Within transition-state theory on optB88-vdW//r2SCAN+rVV10, the reaction NH2* + Si(OH)(OtBu)3 → C12H27O4Si* + NH3 (Si(OH)(OtBu)3 = tris(tert-butoxy)(hydroxy)silane) on amorphous Si3N4 with 4.3 NH2 and 4.3 NH per nm² (1.16 nm² cell, gas at 10 Pa) (remark: r2SCAN+rVV10 missed its lab check on sticking probabilities; a lower path may exist; crowded by its periodic images; its edge-sharing tetrahedra may be unusually reactive; one patch of a glass that a learned potential made; the slab has a lower form; with estimated vibrations) is found to have a log10(net TOF / s⁻¹) at 150 °C, without competing reactions of -2.8, a log10(net TOF / s⁻¹) at 250 °C, without competing reactions of -0.5, a log10(net TOF / s⁻¹) at 350 °C, without competing reactions of -0.9 and a log10(net TOF / s⁻¹) at 450 °C, without competing reactions of -1.4.
A Ga atom (neighbours O at 1.78, 1.84 and 1.88 Å; nearest metal Ga at 2.61 Å; 2.3 Å from the defect) at an O vacancy holding one H (charge 0; as H on metal; the missing O was bonded to 3 Ga; nearest metals Ga at 1.8 Å, Ga at 1.9 Å, Ga at 2.3 Å, Zn at 3.1 Å and Zn at 3.2 Å) in amorphous Ga-Zn oxide (Ga:Zn = 1:1) was studied in r2SCAN meta-GGA (remark: a learned potential made the glass; this form is never the stable one in HSE06), where its local s spin magnetization inside the PAW sphere equals 0.036 electrons, its l = 1 projected spin population in the atom's PAW augmentation sphere equals 0.069 electrons and its d-projected spin population within the atomic PAW sphere equals 0.021 electrons.
Within RPBE//rev-vdW-DF2, the reaction AlH* → Al* + H* on Al-terminated Al3Ti(110) (remark: this method puts whole depositions too far uphill) is found to have a reaction energy at infinite separation of the adsorbed species of 0.09 eV.
Within LDA on r2SCAN+rVV10 geometries, an O vacancy at the 180° domain wall on (010) in polar orthorhombic (Pca2₁) HfO2 (with the tetragonal pattern kept and the polar layers in register, at -1% biaxial strain across the polar axis, charge +2, defect at (0.25, 0.75, 0.25) of the non-polar parent's cell, 3-fold O site, one defect per 53 Å² of wall) (remark: not checked against measurements; uncorrected for its images' field, which can attract the wall) is found to have an absolute energy difference between the two domains of 0.023 eV.